- ZnPt(NH₃)₄(C₂O₄)₂·4H₂O in Immm, no. 71: r²SCAN+rVV10 principal component of the electric field gradient at the nitrogen site -2.24 ×10²¹ V/m², asymmetry parameter η of the N EFG tensor 0.24, N NQCC (absolute value) 1.11 MHz, highest zero-field quadrupole resonance frequency of the N nuclei 0.896 MHz, principal component of the electric field gradient at the zinc site 3.26 ×10²¹ V/m², asymmetry parameter η of the Zn EFG tensor 0.16
- La2 Ni1 Zn7 in P-4m2, no. 115: r2SCAN real part of the dielectric constant at a wavelength of 633 nm -7.1, ε″(633 nm) 15
- Ba3Au4 in R-3: r2SCAN Bader volume averaged over Ba sites 26.9 Å^3, Bader volume averaged over Au sites 33.6 Å^3
- C22H28CuN2O10 in P-1: r²SCAN+rVV10 μ_Cu 0.68 μ_B
- Ge3 Se4 Sr1 in Pm, no. 6: r²SCAN+rVV10 n(Ge 4s) per atom summed over filled states 1.8, centre of gravity of the occupied Ge 4s states with respect to the top of the valence band -7.15 eV, n(Ge 4p) per atom summed over filled states 2.1, n(Se 4p) per atom summed over filled states 4.6, centre of gravity of the occupied Se 4p states with respect to the top of the valence band -2.80 eV
- C₁₀H₁₃N₃O in P-1, no. 2: r²SCAN+rVV10 VB1–VB2 splitting 0.07 eV
- Ac1 Mo2 O7 Rb1 in P4/mmm, no. 123: r²SCAN+U closest Mo–O contact distance 1.73 Å, closest Ac–O contact distance 2.70 Å, closest Rb–O contact distance 3.14 Å
- CaGa2Sb2O7 in R32: r2SCAN electron effective mass 0.93 m_0
- Cl4 Mo1 in P-31m, no. 162: r²SCAN+U+rVV10 Bader volume averaged over Mo sites 12.6 Å^3, Bader volume averaged over Cl sites 28.2 Å^3
- C₂H₇N₁₁ in P-1, no. 2: r²SCAN+rVV10 n(C 2p) per atom summed over filled states 1.9, centre of gravity of the occupied C 2p states with respect to the top of the valence band -6.14 eV, n(H 1s) per atom summed over filled states 0.5, centre of gravity of the occupied H 1s states with respect to the top of the valence band -7.46 eV, n(N 2p) per atom summed over filled states 3.4, centre of gravity of the occupied N 2p states with respect to the top of the valence band -4.51 eV
- Br6 K1 Pu1 Tl1 in P-31c, no. 163: r²SCAN+U mean Bader charge on potassium atoms 0.86 e, mean Bader charge on thallium atoms 0.75 e, mean Bader charge on plutonium atoms 2.11 e, mean Bader charge on bromine atoms -0.62 e
- Hf1 Rh1 Zr4 in C2/m, no. 12: r2SCAN C_abs/V of a small sphere in water (400–700 nm) 14 μm²/μm³, C_abs/V of a small sphere in water (700–1350 nm) 4.1 μm²/μm³
- Ca5InSn4 in P4/mmm: r2SCAN shear modulus 28.4 GPa, Young's modulus (Y) 69.6 GPa, Poisson's ratio 0.22, crystallographic density Dx 4.74 g/cm3, inverse volume compressibility 41.4 GPa, AU 0.08
- At1 Cl4 Rb5 in C2/m, no. 12: r²SCAN with spin–orbit coupling spin-splitting energy ΔE (VB) 0.00 meV, spin-splitting parameter α of the valence band 0.00 eV Å, CB spin splitting 0.00 meV, CB spin-splitting coefficient α 0.00 eV Å
- Cu3 La1 Se3 in R-3, no. 148: r2SCAN energy above the convex hull 38 meV per atom, atomisation energy per atom 4.23 eV/atom, crystallographic density Dx 6.34 g/cm3
- ordered Rb₀.₂K₀.₈I in I4/mmm, no. 139: r²SCAN+rVV10 VB1–VB2 splitting 0.00 eV
- K1 Li2 P1 S4 in I-42m, no. 121: r2SCAN electron effective mass 0.63 m_0
- Ca1 F8 Li2 Pu1 in I-4, no. 82: r²SCAN+U energy above the convex hull 0.0 meV per atom, crystallographic density Dx 5.08 g/cm3
- Cr1 Gd1 O6 Pt1 in P-31c, no. 163: HSE06 theoretical energy band gap 0.7 eV
- Ag1 Al1 Ba1 in C2/m, no. 12: r2SCAN perceptual lightness L* 76, CIELAB a* 1, b* value -1, CIE 1976 a,b chroma 2
- Ge2 Rh2 Yb1 in I4/mmm, no. 139: r2SCAN shear modulus 66.0 GPa, Young's modulus (Y) 169 GPa, Poisson's ratio 0.28, crystallographic density Dx 9.95 g/cm3, inverse volume compressibility 127 GPa, AU 0.19
- Hf5Sn3Se in P63/mcm: r2SCAN real part of the dielectric constant at a wavelength of 633 nm 6.4, ε″(633 nm) 19
- B2 Co2 Y1 in P-1, no. 2: r2SCAN total magnetic moment per atom 0.0 Bohr magnetons per atom
- Al3 Er1 Ni2 in P6/mmm, no. 191: r2SCAN mean Bader charge on erbium atoms 1.58 e, mean Bader charge on nickel atoms -2.56 e, mean Bader charge on aluminum atoms 1.18 e